Rb₇SmFe₆O₂(PO₄)₈ in P-1, triclinic / r2SCAN+U / nearest-neighbour bond length d(P–O): 1.52 Å / nearest-neighbour bond length d(Fe–O): 1.90 Å / nearest-neighbour bond length d(Sm–O): 2.28 Å / nearest-neighbour bond length d(Rb–O): 2.77 Å
Ti3VNi2 in Pmma / r²SCAN / mean Bader effective charge Q$_B$ of Ti: 1.09 e / mean Bader effective charge Q$_B$ of V: -0.52 e / mean Bader effective charge Q$_B$ of Ni: -1.38 e
SrAu$_3$Sc$_4$O$_{12}$ (strontium gold scandium oxide) in Im-3, no. 204 / r²SCAN / Au 5d PDOS per atom integrated over occupied states: 8.7 / Au 5d-band center vs. E$_F$ (occupied states): -3.69 eV / Sc 3d PDOS per atom integrated over occupied states: 1.2 / Sc 3d-band center vs. E$_F$ (occupied states): -2.80 eV / O 2p PDOS per atom integrated over occupied states: 5.0 / O 2p-band center vs. E$_F$ (occupied states): -2.38 eV
Mn$_2$O(BO$_3$) in P2$_1$/c, no. 14 / HSE / calculated energy gap: 2.51 eV
Ni2TiGe in Fm-3m / r²SCAN / Ni 3d PDOS per atom integrated over occupied states: 8.9 / Ni 3d-band center vs. E$_F$ (occupied states): -2.35 eV / Ti 3d PDOS per atom integrated over occupied states: 3.0 / Ti 3d-band center vs. E$_F$ (occupied states): -2.75 eV / Ge 4s PDOS per atom integrated over occupied states: 1.4 / Ge 4s-band center vs. E$_F$ (occupied states): -10.24 eV
Gd$_4$N$_2$Se$_3$ in C2/m, no. 12 / HSE / calculated energy gap: 2.18 eV
LaRhIrAs2 in P4/nmm / r²SCAN / magnetic moment: 0.00 Bohr magnetons per atom
bismuth diselenide in C2/m, no. 12 / r2SCAN+rVV10 / hole eff. mass (b direction): 0.31 m0 / hole effective mass at 12° from the normal to the ab plane: 0.47 m0 / hole effective mass m$_h$* at 12° from [100]: 1.1 m0
Sc$_3$Ni$_8$Cu intermetallic in R3m, no. 160 / r²SCAN / imaginary part of the interband dielectric function at 3 eV: 12 / imaginary part of the interband dielectric function at 5 eV: 8.2
LaC$_2$IO$_6$ in C2/c, no. 15 / r2SCAN shifted to the HSE06 gap / absorption threshold for vertical transitions at α = 1 μm⁻¹: 4.42 eV / calculated absorption onset relative to the band gap: 0.07 eV / absorption threshold for vertical transitions at α = 10 μm⁻¹: 5.21 eV / α$_{direct}$ at λ = 589 nm: 0.00 per μm / ideal PCE at 0.5 μm absorber thickness (direct transitions only): 0.0 %
CsCu2I2Cl in P21/m / r2SCAN+rVV10 / energy above the convex hull: 7 meV per atom / cohesive energy (E$_{coh}$): 3.11 eV per atom / ρ: 4.99 g/cc / SOC-corrected formation energy: -0.894 eV per atom
Al₂BiBO₆ in No. 15 / r²SCAN / hydrostatic pressure coefficient of the energy gap: 10.8 meV/GPa / calculated bandgap volume deformation potential α$_V$: -1.31 eV / bulk modulus (K): 122 GPa